Calculated properties

bare W(110) slab, reaction OctSH → C8H17S* + H* (by C-H scission; OctSH = 1-octanethiol), A = 1.48 nm² per cell by r2SCAN+rVV10 (remark: crowded by its periodic images) -> net Bader charge of the reacting W atom at the TS 0.28 e, net Bader charge of the reacting C atom at the TS -0.25 e, net Bader charge of the reacting H atom at the TS -0.19 e